DFT results

## Co2Si3, (0001)-oriented film, approximately 9 Å thick, with Al on the outermost Si sites
TM results
DOS within ~0.2 eV of EF: 0.297 states/eV per atom

## monoclinic InAgRbCl6 [C2], (100)-oriented surface, 6.9-Å-thick slab
DFT-PBEsol results
surface energy per unit area: 0.12 J m-2

## Rb2CaZn2Se2S2 [Cm]
hybrid DFT (HSE06) results
average nearest-neighbor distance for selenium atoms: 2.466 Å
average nearest-neighbor distance for sulfur atoms: 2.361 Å

## orthorhombic AuAg3La4Si4 [Imm2]
r2SCAN+D3(BJ)+SOC results
remark: doubtful: it includes the strain energy of another functional's geometry
energy relative to the composition-weighted average of LaAuSi and LaAgSi in their P63/mmc forms: 3.541 meV/atom

## tetragonal Ag2Ta3 [I4/mmm], (110)-oriented surface, 4.7-Å-thick slab
DFT (r2SCAN) results
surface energy per unit area: 1.89 J m-2

## rhombohedral Au2Ti2C [R-3m], (10-11)-oriented surface, 10.5-Å-thick slab
DFT (r2SCAN) results
mean nearest-neighbour (NN) spacing: 2.357 Å
film thickness (nucleus to nucleus): 9.485 Å
shortest interatomic distance: 2.051 Å

## tetragonal Zn3LaCa2 [P4/mmm]
PET-MAD-S 1.6 (machine-learned potential) results
V/N: 25.1 Å³/atom

## orthorhombic Mg2Li4SiGe [Cmm2], P replacing Si (P_Si), 1/4 substitution
r2SCAN+D3(BJ)-ATM results
remark: doubtful: the moment doesn't fit the electron count, so bands are partly filled on this k-mesh
total spin magnetic moment of the cell: 0.778 μ_B
highest spin moment of any atom: 0.031 μ_B